DFT results

Crystal & Symmetry & Case & Method & Remark & Result \\
\hline
ZnInGaO4 & R3m & Na_{In} center, ordered cell, defect charge -2, defect density 1e20 cm⁻³, scattering by free carriers not included & r²SCAN + T-matrix and Boltzmann transport & this method missed its lab check on dopants that give free carriers; the defect's scattering is probably a little low; the change in the bonds probably reaches beyond the atoms calculated; the real, disordered material conducts heat much less well & κ_lat perpendicular to c at 300 K 22.7 W m⁻¹ K⁻¹; lattice contribution to the thermal conductivity in the c direction at 300 K 17.7 W m⁻¹ K⁻¹ \\
C & Fd-3m & Ge_{C} center, neutral point defects, number density 1·10²⁰ cm⁻³ & HSE06 (partly with r²SCAN force constants) + T-matrix and Boltzmann transport & the same calculation in r2SCAN missed its lab check & lattice thermal conductivity (T = 300 K, boundary mean free path Λ_b = 20 nm) 64.3 W m⁻¹ K⁻¹; lattice thermal conductivity (T = 300 K, boundary mean free path Λ_b = 100 nm) 175 W m⁻¹ K⁻¹; lattice thermal conductivity (T = 300 K, boundary mean free path Λ_b = 1000 nm) 334 W m⁻¹ K⁻¹ \\
zincblende SiC & - & Gd_{Si} center, -1 charge state, 1 × 10²⁰ defects per cm³, excluding phonon scattering by free carriers & r²SCAN + T-matrix and Boltzmann transport & this method missed its lab check on dopants that give free carriers & lattice thermal conductivity at 300 K with defect scattering from the mass difference only 188 W m⁻¹ K⁻¹ \\
diamond cubic Si & Fd-3m & interstitial Fe, charge +1, 3 unpaired electrons, no free-carrier scattering & HSE06 (partly with r²SCAN force constants) + T-matrix and Boltzmann transport & the same calculation in r2SCAN missed its lab check on dopants that give free carriers; leaves out scattering by the defect's spin or reorientation; rough, as its electronic state depends on the k-points & κ_lat(300 K) at a defect concentration of 1×10¹⁷ cm⁻³ 173 W m⁻¹ K⁻¹; κ_L at 300 K with 1 × 10¹⁸ defects/cm³ 169 W m⁻¹ K⁻¹; phononic thermal conductivity at 300 K with 1 × 10¹⁹ defects per cubic centimetre 144 W m⁻¹ K⁻¹; lattice thermal conductivity at 300 K for a defect concentration of 1 × 10²⁰ cm⁻³ 84.2 W m⁻¹ K⁻¹; κ_lat(300 K) at a defect concentration of 1×10²¹ cm⁻³ 33.5 W m⁻¹ K⁻¹ \\
zincblende GaAs & F-43m & Fe_{Ga} center, charge q = 0, 2S = 5, n_def = 1×10²⁰ cm⁻³ & PBEsol (partly with r²SCAN force constants) + T-matrix and Boltzmann transport & the same calculation in r2SCAN missed its lab check; leaves out scattering by the defect's spin or reorientation; the change in the bonds probably reaches beyond the atoms calculated & lattice thermal conductivity at 300 K with defect scattering from the mass difference only 35.4 W m⁻¹ K⁻¹; lattice thermal conductivity at 300 K with defect scattering from force-constant changes only 29.1 W m⁻¹ K⁻¹ \\
wurtzite GaN & P63mc & Hg on Ga's site, charge -1, no free-carrier scattering, 1e20 defects/cm³, averaged over directions & PBEsol (partly with r²SCAN force constants) + T-matrix and Boltzmann transport & the same calculation in r2SCAN missed its lab check on dopants that give free carriers; the defect's scattering is probably a little low; from a small supercell, whose images affect the defect strongly & lattice thermal conductivity (T = 300 K, boundary mean free path Λ_b = 20 nm) 16.2 W m⁻¹ K⁻¹; lattice thermal conductivity (T = 300 K, boundary mean free path Λ_b = 100 nm) 35.0 W m⁻¹ K⁻¹; lattice thermal conductivity (T = 300 K, boundary mean free path Λ_b = 1000 nm) 57.6 W m⁻¹ K⁻¹ \\
bixbyite In2O3 & Ia-3 & interstitial Cu, charge +1, no free-carrier scattering, 1e20 defects/cm³ & HSE06 (partly with r²SCAN force constants) + T-matrix and Boltzmann transport & the same calculation in r2SCAN missed its lab check on dopants that give free carriers; the defect's scattering is probably a little low & lattice thermal conductivity (T = 300 K, boundary mean free path Λ_b = 20 nm) 3.17 W m⁻¹ K⁻¹; lattice thermal conductivity (T = 300 K, boundary mean free path Λ_b = 100 nm) 4.42 W m⁻¹ K⁻¹; lattice thermal conductivity (T = 300 K, boundary mean free path Λ_b = 1000 nm) 6.29 W m⁻¹ K⁻¹ \\
c-BN & - & O_{i} center, neutral charge state & HSE06 (partly with r²SCAN force constants) + T-matrix and Boltzmann transport & the same calculation in r2SCAN missed its lab check; from a small supercell, whose images affect the defect strongly & κ_lat(300 K) at a defect concentration of 1×10¹⁷ cm⁻³ 903 W m⁻¹ K⁻¹; κ_L at 300 K with 1 × 10¹⁸ defects/cm³ 888 W m⁻¹ K⁻¹; phononic thermal conductivity at 300 K with 1 × 10¹⁹ defects per cubic centimetre 777 W m⁻¹ K⁻¹; lattice thermal conductivity at 300 K for a defect concentration of 1 × 10²⁰ cm⁻³ 458 W m⁻¹ K⁻¹; κ_lat(300 K) at a defect concentration of 1×10²¹ cm⁻³ 189 W m⁻¹ K⁻¹ \\